Calculated properties

According to r²SCAN, a dilute Pt solute in TiTa3C4 (space group Pm-3m) has a C-site substitutional solution enthalpy of Pt of 3.23 eV, an E_sol(Pt_C) at the solubility limit of 4.02 eV and a relaxation volume of Pt on the C site of 14.9 Å3.